DFT results

| compound | system | functional | remark | result |
|---|---|---|---|---|
| fluorinated monoclinic HfO2(001), with 7.6 bridging F per nm² | Cl atom (bonded to Mo, and to Hf of the surface) of intact adsorbed MoO2Cl2, coverage 0.95 per nm² | r2SCAN+rVV10 | one of several forms of this termination; the surface is metastable, as it has a lower form; partly dissociated, with a bond stretched by over 18% | internuclear distance of the chlorine-molybdenum bond 2.65 angstrom; Cl–Hf bond length to the surface 2.58 angstrom; z − z(top heavy atom of the adsorbate-free surface) 1.5 angstrom |
| Ru(0001) slab with an ordered (2×2) overlayer of O adatoms in threefold hcp positions (¼ monolayer) | Cl atom (in Cl3MoO; bonded to Mo, and to Ru of the surface; one of 2 alike) of reacted MoOCl4 (split into Cl3MoO (on O and Ru) and Cl (on Ru)), θ = 0.99 nm⁻² | r2SCAN+rVV10 | other products may be lower | internuclear distance of the chlorine-molybdenum bond 2.48 angstrom; Cl–Ru bond length to the surface 2.43 angstrom; z − z(top heavy atom of the adsorbate-free surface) 1.2 angstrom |